Simulation summary

Compound, Space group, Theory, Formation enthalpy [eV atom⁻¹]
trigonal GeBiIn3Te7, No. 156, LDA, -0.21